* gas-phase ligand exchange SiH2I2 + SiH2I2 → SiHI3 + SiH3I: transition-state theory with Eckart tunneling on PBE0-D3(BJ)//ωB97X-D3(BJ) (remark: not checked against measurements) log10 of the rate constant in cm³ molecule⁻¹ s⁻¹ (100 °C, high-pressure limit) -35.9, log10 of the rate constant in cm³ molecule⁻¹ s⁻¹ (200 °C, high-pressure limit) -31.5, log10 of the rate constant in cm³ molecule⁻¹ s⁻¹ (300 °C, high-pressure limit) -28.7, log10 of the rate constant in cm³ molecule⁻¹ s⁻¹ (400 °C, high-pressure limit) -26.6